Computed values

Within r2SCAN+rVV10 and r2SCAN, SrAl2Te4 [I422] is found to have an effective e_33 along the optimum direction of 0.00 C/m², a longitudinal piezoelectric d constant maximised over direction of 0.0 pC/N, a maximum shear piezoelectric charge constant of 3.6 pC/N, a magnitude of d_h of 0.0 pC/N, a max. longitudinal piezo voltage constant g of 0.0 mV m/N and a maximum thickness-mode electromechanical coupling coefficient k_t² of 0.0 %.